Simulation summary

rhombohedral perovskite KNbO<sub>3</sub>, Ag<sub>Nb</sub>, 1 in every 7 substituted | HSE06 (remark: doubtful: it includes the strain energy of another functional's geometry) | ΔE<sub>sub</sub>: 14.53 eV
InAl<sub>2</sub>NAs<sub>2</sub> (space group Cm), O<sub>N</sub>, 1 in every 6 substituted | PBEsol | ΔE<sub>sub</sub>: -2.72 eV
Nb<sub>4</sub>NiAs (space group P4/mcc), Ta<sub>Nb</sub>, 1 in every 16 substituted | rMS-RPBEl (remark: doubtful: it includes the strain energy of another functional's geometry) | ΔE<sub>sub</sub>: 0.04 eV
Mg4Sc5Al (space group P4/mmm), Mn substituting for Mg (14-fold site), 1 in 16 | MACE-MPA-0 (machine-learned potential) | ΔE<sub>sub</sub>: 0.21 eV
Al<sub>3</sub>NPAs (space group P1), Si<sub>P</sub> (site 2 of 2), 1 in every 8 substituted | PET-MAD-S 1.6 (machine-learned potential) | ΔE<sub>sub</sub>: 2.40 eV
AlB2P3 (space group P63mc), Si substituting for B (site 2 of 2), 1 in 16 | PBEsol | ΔE<sub>sub</sub>: 1.04 eV
V<sub>6</sub>RhPt (space group Pm-3), Pd<sub>Rh</sub>, 1 in every 4 substituted | PBEsol | ΔE<sub>sub</sub>: 0.73 eV
Ga8P2As5Sb (space group Pm), Al substituting for Ga (site 5 of 8), 1 in 16 | PET-MAD-S 1.6 (machine-learned potential) | ΔE<sub>sub</sub>: -0.33 eV
ordered Hg<sub>0.375</sub>Zn<sub>0.625</sub>S<sub>0.5</sub>Te<sub>0.5</sub> (space group Pm), Cl<sub>Te</sub> (site 4 of 4), 1 in every 8 substituted | LDA (remark: doubtful: it includes the strain energy of another functional's geometry) | ΔE<sub>sub</sub>: -0.05 eV
CaRuO3 (space group P6322), In substituting for Ca, 1 in 6 | SevenNet-l3i5 (machine-learned potential) | ΔE<sub>sub</sub>: 3.37 eV
ordered Sn<sub>0.5</sub>Ge<sub>0.5</sub>Se (space group P3m1), Li<sub>Ge</sub> (site 2 of 3), 1 in every 9 substituted | PBEsol | ΔE<sub>sub</sub>: -1.54 eV
CdI2-type HfTe<sub>2</sub>, Gd<sub>Hf</sub>, 1 in every 9 substituted | r2SCAN+D3(BJ) | ΔE<sub>sub</sub>: -0.78 eV
Mg<sub>3</sub>V<sub>2</sub>O<sub>8</sub> (space group Cmce), W<sub>Mg</sub> (site 1 of 2), 1 in every 6 substituted | r²SCAN | ΔE<sub>sub</sub>: 4.48 eV
Pb<sub>2</sub>Ti<sub>3</sub>O<sub>8</sub> (space group P-1), Ga<sub>Pb</sub>, 1 in every 4 substituted | r2SCAN+rVV10 | ΔE<sub>sub</sub>: 0.54 eV
Nb<sub>6</sub>WRh (space group Pm-3), Mn<sub>W</sub>, 1 in every 4 substituted | PET-OMat-S (machine-learned potential) | ΔE<sub>sub</sub>: -0.11 eV
Sc<sub>2</sub>CuSe<sub>4</sub> (space group I4<sub>1</sub>/amd), Cl<sub>Se</sub>, 1 in every 16 substituted | r²SCAN | ΔE<sub>sub</sub>: -1.61 eV